First-principles data

low-density a-InGaZnO4 model with ρ = 5.24 g·cm⁻³, Zn atom (bonded to 4 O at 1.92 to 2.03 Å), quenched sample no. 3, free of defects | r2SCAN with semicore states (remark: such values missed their lab check; a learned potential made the glass; the sign means little, as η is near 1) | ⁶⁷Zn C_Q: -22.8 MHz